| compound | space group | system | method | remark | result |
|---|---|---|---|---|---|
| amorphous mixed oxide of indium, gallium and zinc in the atomic proportions 2:2:1 | - | In atom (bonded to 5 O at 2.06 to 2.24 Å), sample 2, generated by quenching, no defect introduced | LAK on r²SCAN geometries | such values missed their lab check, which had only other elements; a learned potential made the glass | indium-115 quadrupolar coupling C_Q 239 MHz |
| alpha-Al2O3 | R-3c | C on Al's site, charge +1, C relaxed off the site, no free-carrier scattering, 1e20 defects/cm³, 300 K, relaxation-time approximation | r²SCAN + T-matrix and Boltzmann transport | this method missed its lab check on dopants that give free carriers; the defect's scattering is probably a little low | frequency up to which the spectral thermal conductivity integrates to 50% of κ_lat 3.9 THz; phonon mean free path at 50% cumulative thermal conductivity 69 nm |